Computed values

Formula & Space group & Theory & Result \\
\hline
Bi10Te3 & No. 166 & r2SCAN+D3(BJ) & DOS near E_F (about ±0.4 eV) 0.150 states/eV per atom \\
Cd2FeO3Cl & No. 129 & SCAN & DOS near E_F (about ±0.4 eV) 0.143 states/eV per atom; degree of spin polarisation around E_F -41.08 %; maximum spin magnetic moment on a single atom 3.965 μB \\